According to HSE06+D3(BJ), a Se vacancy with added 2 H near the interface of amorphous Al2O3 on monolayer WSe2 (1.6 Å into the monolayer WSe2 from interface 1) (remark: one site in one model; includes a wider rearrangement of the stack; not checked against measurements) has a binding energy (positive if bound) relative to 2 separate atoms of interstitial H 0.4 Å into the amorphous Al2O3 (Fermi level at the VBM of monolayer WSe2) of -0.43 eV, a binding energy (positive if bound) relative to 2 separate atoms of interstitial H 0.4 Å into the amorphous Al2O3 (Fermi level at mid-gap of monolayer WSe2) of 0.07 eV and a binding energy (positive if bound) relative to 2 separate atoms of interstitial H 0.4 Å into the amorphous Al2O3 (Fermi level at the CBM of monolayer WSe2) of 1.08 eV.